According to PBEsol on HSE06 geometries, the Ge_Si-Si_i associate in silicon (charge +1, spin 1/2, about Cs symmetry, nucleus: Si with 4 Si at 2.35 to 2.37 Å, 4.47 Å from the atom with the most spin) (remark: this charge is never the stable one) has a net unpaired spin inside the atomic Voronoi polyhedron of 0.020 electrons.